A surface Zr atom (bonded to 7 O, and to O of the adsorbate; 1.2 Å below the adsorbate-free surface's top heavy atom) beside intact adsorbed dicobalt hexacarbonyl tert-butylacetylene on hydroxylated m-ZrO2(-111) at a bridging OH coverage of 4.5 nm⁻² (areal coverage of 0.75 per square nanometer) was studied in r²SCAN ΔSCF on r²SCAN+rVV10 geometries (remark: its lab check passed, but had no case like this; its calibration, in a metal, may not carry over; at best metastable, as a reacted form is lower; less sure, as electrons probably drifted into a level that the hole pulls down; less sure for a transition metal in a compound), where its binding energy Eb of the zirconium 3d5/2 level with respect to the vacuum level of the surface without adsorbates (calibrated to one measured line) equals 186.61 eV.